DFT results

crystal	functional	remark	site-to-site spread (1σ) in the (+1/-1) defect level with only the hydride included in charge state -1 [eV]
interstitial H in a-InGaZnO<sub>4</sub> at a reduced density of 5.53 g/cm³	HSE	a learned potential made the glass; not checked against measurements; the RPA puts such levels lower in energy	0.18